According to LC-ωPBE-D3(BJ)/SMD//B3LYP-D4, the aqueous-phase oxidation of SiF-Si at its Si-Si bond (corner site, H-passivated Si10 cluster, (111) model) by H<sub>2</sub>O<sub>2</sub> with HCl (stepwise oxidation mechanism, with 3 additional explicit waters, etchant as a preformed complex at 1 M) (remark: this method missed its lab check) has a relative Gibbs energy of the pre-reactive complex (25 °C, separated reactants as zero) of 27.0 kJ mol⁻¹, a ΔG(INT) vs. separated reactants (adduct, 25 °C) of 100.5 kJ mol⁻¹, a Gibbs free energy of TS2 (Si–O formation, Si–Si and O–O cleavage, H transfer) relative to the separated reactants at 25 °C of 117.5 kJ mol⁻¹ and a relative free energy of the product complex (PC) at 25 °C, with the sum of the isolated reactants set to zero of -472.5 kJ mol⁻¹.
At the HSE06 level, O_i near the a-HfO<sub>2</sub>/a-InGa<sub>3</sub>Zn<sub>2</sub>O<sub>8</sub> interface (host a-HfO<sub>2</sub>, depth from interface 1: 0.7 Å, bonded neighbors: 1 O at q = +2, 2 Hf and 2 Zn at q = -2) (remark: one site in one model; includes a wider rearrangement of the stack; not converged with the cell's size; its depth differs with its charge; this method missed its lab check) shows a +1/0 trap level above the valence band edge of amorphous InGa<sub>3</sub>Zn<sub>2</sub>O<sub>8</sub> of 1.40 eV, a separation between the amorphous InGa<sub>3</sub>Zn<sub>2</sub>O<sub>8</sub> conduction-band edge and the +1/0 trap level, E<sub>C</sub> − E<sub>t</sub> of 1.46 eV, a +1/0 trap level above the valence band edge of amorphous HfO<sub>2</sub> of 0.85 eV and a separation between the amorphous HfO<sub>2</sub> conduction-band edge and the +1/0 trap level, E<sub>C</sub> − E<sub>t</sub> of 4.71 eV.
According to PBEsol, layered hexagonal (held flat) AlN with Mg on 25% of the cation sites and Zr on 25% of the cation sites, with the dopants filling whole columns along c (Al<sub>24</sub>Mg<sub>12</sub>Zr<sub>12</sub>N<sub>48</sub> supercell, zero stress) (remark: not checked against measurements) has a total energy relative to the wurtzite structure of 40.0 meV per formula unit.
At the PBEsol level, the band of the O-H stretch of hydrogen-bonded OH bonded to Hf and Si (one mode per cell) at the reacting site before the step O-HfBr3* + H2O → O-HfBr2(OH)* + HBr (earlier: HfBr4 binds at O-H and loses Br as HBr) on hydroxylated α-cristobalite SiO<sub>2</sub>(101) (single silanols, 4.9 OH/nm²) (cell covering 1.6 square nanometres) (remark: not checked against measurements) shows an IR band intensity per simulation cell (electric field along the surface normal) of 2.6 km/mol.
At the HSE06 on r2SCAN+rVV10 geometries level, Er-doped antipolar orthorhombic Pbca ZrO<sub>2</sub> with 6.25% Er on the cation sites and 1.56% charge-compensating O vacancies on the O sites (on a (001) polar-phase template at -2% epitaxial strain, in its own energetically favored orientation, one Zr<sub>30</sub>Er<sub>2</sub>O<sub>63</sub> quasirandom configuration) (remark: not checked against measurements) shows an energy relative to the polar o-phase (Pca2_1) film of -30.8 meV per formula unit.
According to RPBE//rev-vdW-DF2, CH<sub>3</sub>CH<sub>2</sub>O/Rh(111) precovered with hfac at a density of 1.3 nm⁻² (1.57 nm² cell, hfac: hexafluoroacetylacetonate) (remark: the same calculation in rev-vdW-DF2 missed its lab check on clean surfaces) has a formation energy relative to CH<sub>4</sub>(g), H<sub>2</sub>O(g) and H<sub>2</sub>(g) of 2.19 eV.
At the ωB97M-V//r2SCAN+rVV10 level, the reaction O-H* + Zr(NMe2)4 → O-Zr(NMe2)3* + HNMe2 (first ligand exchange) on (010)-oriented β-Ga<sub>2</sub>O<sub>3</sub> with a hydroxylated surface, 5.8 terminal and 5.8 bridge-bonded OH per nm² (cell cross-section 1.37 nm² parallel to the surface) (remark: not checked against measurements; a surface atom is also pulled from its site; other bonds change too) shows a reaction energy with both reactants and products at infinite separation of -1.82 eV and a desorption energy of the gaseous product of 1.00 eV.
At the r2SCAN on r2SCAN+rVV10 geometries level, an S atom (bonded to 4 W of the surface) of reacted COS (split into CO (on W) and S (on W)) on bare W(110) (coverage 0.88 per nm²) (remark: other products may be lower) shows a Bader effective charge of sulfur in the ground state of -0.88 e, an atoms-in-molecules (AIM) charge on S with the core vacancy present and its charge counted of -0.67 e and a gain in QTAIM electron population of the adsorbate due to the core hole (exaggerates the charge transfer) of 0.79.